InGeTe (R-3m, No. 166); r²SCAN+rVV10; volumetric mass density 5.61 g/cm^3; E$_{hull}$ (compound itself excluded from the hull) 38 meV/atom; cohesive energy E$_c$ 3.32 eV per atom; density of states at the Fermi level 0.01 per eV per atom